Simulation summary

formula & system & method & remark & apparent barrier (transition state vs. separated reactants) [eV] & max ΔE‡ from a minimum on the path [eV] \\
\hline
a-SiO2 (4.1 OH/nm²) & reaction O-H* + HfCp(NMe2)3 → O-Hf(C5H5)(NMe2)2* + HNMe2 (HfCp(NMe2)3 = (cyclopentadienyl)tris(dimethylamido)hafnium), simulation cell cross-section 1.45 nm² & ωB97M-V//r²SCAN+rVV10 & r2SCAN+rVV10 missed its lab check on barriers; one patch of a glass that a learned potential made; the slab has a lower form & -1.71 & 0.14 \\